Simulation summary

Co4NiAl3 (space group R3m, rhombohedral) | DFT-r2SCAN | electronic DOS in a window of about ±0.2 eV centered on the Fermi energy: 0.721 states/eV per atom | spin polarisation of the electronic states near the Fermi level: -56.71 % | largest atomic spin magnetic moment: 2.047 Bohr magnetons
TiAl3, (111)-oriented film, slab thickness of about 11 Å | DFT-HSE06 | electronic DOS in a window of about ±0.2 eV centered on the Fermi energy: 0.249 states/eV per atom
TaRuGe (space group P-6m2, hexagonal), (11-20) facet, t_film = 8.5 Å | DFT-r2SCAN | electronic DOS in a window of about ±0.2 eV centered on the Fermi energy: 0.814 states/eV per atom
Ti5In2Sb (space group I4/mmm, tetragonal), (100) facet, t_film = 10.4 Å | WC | electronic DOS in a window of about ±0.2 eV centered on the Fermi energy: 1.041 states/eV per atom
Ti2RuRh (space group Fm-3m, cubic), (110) facet, t_film = 8.6 Å | DFT-PBEsol | electronic DOS in a window of about ±0.2 eV centered on the Fermi energy: 0.691 states/eV per atom
HfRhSi (space group Pnma, orthorhombic), (010) facet, t_film = 7.8 Å | DFT-HSE06 | electronic DOS in a window of about ±0.2 eV centered on the Fermi energy: 0.538 states/eV per atom
Co2Pd3Ni4 (space group C2/m, monoclinic), (110) facet, t_film = 10.2 Å | DFT-HSE06 | electronic DOS in a window of about ±0.2 eV centered on the Fermi energy: 0.240 states/eV per atom | spin polarisation of the electronic states near the Fermi level: -7.44 % | largest atomic spin magnetic moment: 2.392 Bohr magnetons
perovskite YRuO3, (001) facet, t_film = 7.7 Å | DFT-r2SCAN | electronic DOS in a window of about ±0.2 eV centered on the Fermi energy: 0.231 states/eV per atom | spin polarisation of the electronic states near the Fermi level: -96.62 %
Sc6Si2C (space group Fm-3m, cubic), (111) facet, t_film = 20.0 Å | DFT-HSE06 | electronic DOS in a window of about ±0.2 eV centered on the Fermi energy: 0.744 states/eV per atom
WMo2Si6 (space group Fmmm, orthorhombic), (001) facet, t_film = 6.8 Å | HSE12+SOC | electronic DOS in a window of about ±0.2 eV centered on the Fermi energy: 0.326 states/eV per atom
Ti2W2C3 (space group C2/m, monoclinic), (001) facet, t_film = 5.1 Å | r2SCAN+SOC | electronic DOS in a window of about ±0.2 eV centered on the Fermi energy: 0.561 states/eV per atom
Ru2Co2CuAl5 (space group P4/mmm, tetragonal), (101) facet, t_film = 11.6 Å | r2SCAN+rVV10 | electronic DOS in a window of about ±0.2 eV centered on the Fermi energy: 0.343 states/eV per atom | largest atomic spin magnetic moment: 1.869 Bohr magnetons
SrZrPd2 (space group P4/mmm, tetragonal), (110) facet, t_film = 7.2 Å | DFT-r2SCAN (remark: doubtful) | electronic DOS in a window of about ±0.2 eV centered on the Fermi energy: 0.639 states/eV per atom
CoPt2Ni, (100)-oriented film, approximately 9 Å in thickness, {110}-oriented in the parent tetragonal frame, tin in place of the outermost platinum | DFT-HSE06 | electronic DOS in a window of about ±0.2 eV centered on the Fermi energy: 0.276 states/eV per atom | spin polarisation of the electronic states near the Fermi level: 5.66 % | largest atomic spin magnetic moment: 2.371 Bohr magnetons
LaC8 (space group P6/mmm, hexagonal), (10-10) facet, t_film = 8.6 Å | DFT-r2SCAN | electronic DOS in a window of about ±0.2 eV centered on the Fermi energy: 0.240 states/eV per atom
BaSr4Ca8 (space group C2/m, monoclinic), (110) facet, t_film = 15.5 Å | DFT-r2SCAN | electronic DOS in a window of about ±0.2 eV centered on the Fermi energy: 1.253 states/eV per atom